First-principles data

monoclinic KCu3S2 (#12)
functional: DFT-r2SCAN
ρ_calc: 4.58 g/cm3
E_hull (compound itself excluded from the hull): 23 meV per atom
E_coh per atom: 3.65 eV/atom
experimental value: density 4.46 g/cm³ (CsAg3S2 type, X-ray density, X-ray diffraction)

rhombohedral Ti6BS13Cl (#146)
functional: HSE06+D3
ρ_calc: 2.96 g/cm3
E_hull (compound itself excluded from the hull): 107 meV per atom

Ba3NiO4 (R-3)
functional: r²SCAN+U
ρ_calc: 5.99 g/cm3
E_hull (compound itself excluded from the hull): 30 meV per atom

Co4OsPt3 (P-6m2)
functional: DFT-r2SCAN
ρ_calc: 15.88 g/cm3
E_hull (compound itself excluded from the hull): 159 meV per atom
E_coh per atom: 5.47 eV/atom
electronic density of states at the Fermi level N(E_F): 0.65 per eV per atom

hexagonal GaTiW3Si8N16 (#187)
functional: DFT-r2SCAN
ρ_calc: 5.37 g/cm3
E_hull (compound itself excluded from the hull): 114 meV per atom
E_coh per atom: 6.06 eV/atom
electronic density of states at the Fermi level N(E_F): 0.14 per eV per atom

MnP-type iron arsenide
functional: DFT-r2SCAN
ρ_calc: 7.75 g/cm3
E_hull (compound itself excluded from the hull): 0 meV per atom
E_coh per atom: 3.87 eV/atom
electronic density of states at the Fermi level N(E_F): 0.07 per eV per atom
experimental value: density 7.83 g/cm³

tetragonal mercury thiogallate (HgGa2S4) (#121)
functional: DFT-r2SCAN
ρ_calc: 4.90 g/cm3
E_hull (compound itself excluded from the hull): 18 meV per atom
E_coh per atom: 3.22 eV/atom
experimental value: HgGa2S4 (I-4): density 4.9 g/cm³

rhombohedral aluminum phosphate (AlPO4) (#148)
functional: r²SCAN+rVV10
ρ_calc: 2.32 g/cm3
E_hull (compound itself excluded from the hull): 43 meV per atom
E_coh per atom: 5.95 eV/atom
experimental value: AlPO4 (berlinite, P3121): density 2.62 g/cm³ (calculated from X-ray cell)

hexagonal Ti3SnN2 (#194)
functional: DFT-r2SCAN
ρ_calc: 6.37 g/cm3
E_hull (compound itself excluded from the hull): 33 meV per atom
E_coh per atom: 5.88 eV/atom
electronic density of states at the Fermi level N(E_F): 0.60 per eV per atom

orthorhombic Si2(CN2)N2 (#41)
functional: DFT-r2SCAN
ρ_calc: 2.23 g/cm3
E_hull (compound itself excluded from the hull): 85 meV per atom
E_coh per atom: 5.93 eV/atom

λ-tantalum pentoxide
functional: DFT-r2SCAN
ρ_calc: 8.50 g/cm3
E_hull (compound itself excluded from the hull): 21 meV per atom
E_coh per atom: 7.33 eV/atom
experimental value: Ta2O5 (phase not stated): cohesive energy 7.16 eV per atom (atomization enthalpy at 298 K, from measured heats, thermochemical cycle); Ta2O5 (α, orthorhombic (low)): density 8.3 g/cm³

ZrTi2O6 (Pbcn)
functional: DFT-r2SCAN
ρ_calc: 4.95 g/cm3
E_coh per atom: 7.03 eV/atom
experimental value: density 4.77 g/cm³ (srilankite)

CuPSe (Pnma)
functional: HSEsol
ρ_calc: 5.08 g/cm3
E_hull (compound itself excluded from the hull): 25 meV per atom

tetragonal La3N4H3 (#107)
functional: DFT-r2SCAN
ρ_calc: 5.37 g/cm3
E_hull (compound itself excluded from the hull): 30 meV per atom
E_coh per atom: 4.82 eV/atom

triclinic Na3Li12ScV15O45(BO3) (#1)
functional: DFT-PBEsol
ρ_calc: 3.01 g/cm3
E_hull (compound itself excluded from the hull): 31 meV per atom

orthorhombic NdMg5Ni (#63)
functional: DFT-r2SCAN
ρ_calc: 3.52 g/cm3
E_hull (compound itself excluded from the hull): 7 meV per atom
electronic density of states at the Fermi level N(E_F): 0.40 per eV per atom

monoclinic K2GeSe3 (#14)
functional: r²SCAN+rVV10
ρ_calc: 3.44 g/cm3
E_hull (compound itself excluded from the hull): 8 meV per atom
E_coh per atom: 3.34 eV/atom
experimental value: K2GeSe3 (triclinic, P-1): density 3.48 g/cm³ (directly measured density)

Cs3Sr2F7 (I4/mmm)
functional: r²SCAN+rVV10
ρ_calc: 4.36 g/cm3
E_hull (compound itself excluded from the hull): 25 meV per atom
E_coh per atom: 4.61 eV/atom

Ag2HgSiO4 (Cc), no spin
functional: DFT-r2SCAN
ρ_calc: 7.42 g/cm3
E_coh per atom: 4.00 eV/atom

Ca2NiSi3 (P6/mmm)
functional: DFT-r2SCAN
ρ_calc: 3.13 g/cm3
E_hull (compound itself excluded from the hull): 5 meV per atom
E_coh per atom: 4.41 eV/atom
electronic density of states at the Fermi level N(E_F): 0.38 per eV per atom

cubic Cd3S2BrCl (#198)
functional: r²SCAN+rVV10
ρ_calc: 4.83 g/cm3
E_hull (compound itself excluded from the hull): 83 meV per atom
E_coh per atom: 2.73 eV/atom

AlVO4 (I-43d)
functional: DFT-r2SCAN
ρ_calc: 2.18 g/cm3
E_hull (compound itself excluded from the hull): 42 meV per atom
E_coh per atom: 6.09 eV/atom

monoclinic Sr8Cu4(NO4)(AsO4)7 (#6)
functional: DFT-PBEsol
ρ_calc: 4.29 g/cm3
E_hull (compound itself excluded from the hull): 67 meV per atom

rhombohedral W3TeS5 (#160)
functional: DFT-r2SCAN
ρ_calc: 7.68 g/cm3
E_hull (compound itself excluded from the hull): 55 meV per atom
E_coh per atom: 5.26 eV/atom